r²SCAN predicts that TiTaAlC (P63mc) (remark: doubtful: it includes the strain energy of another functional's geometry) has a total energy minus that of the P-3m1 configuration in which 0% of pairs are unlike of -33.52 meV per atom.

r²SCAN gives HfTaAlC (P-3m1) (P-3m1 chemical order, 17% hetero-pairs) (remark: doubtful) a total energy minus that of the P-3m1 configuration in which 0% of pairs are unlike of -16.22 meV per atom.

vdW-DF-cx gives HfVAlC (P-6m2) (P3m1 order with 0% unlike pairs) (remark: doubtful: it includes the strain energy of another functional's geometry) a total energy minus that of the P-3m1 configuration in which 0% of pairs are unlike of 5.999 meV per atom.

rSCAN gives TaWCrC (P-6m2) (remark: doubtful: it includes the strain energy of another functional's geometry) a total energy minus that of the P-3m1 configuration in which 0% of pairs are unlike of -1.202 meV per atom.

GGA-PBE gives HfNbAlC (P63mc) (remark: doubtful) a total energy minus that of the P-3m1 configuration in which 0% of pairs are unlike of -21.78 meV per atom.